First-principles data

In3GaNAs3 (space group Cm) | r2SCAN (remark: doubtful: the cell and its end members may not have kept one structure) | Ga₄NAs₃–In₄NAs₃ mixing energy (Cm endmembers as reference): 84.02 meV atom⁻¹
monoclinic In₂Ga₂NAs₃ (space group Cm) | HISS | Ga₄NAs₃–In₄NAs₃ mixing energy (Cm endmembers as reference): -19.22 meV atom⁻¹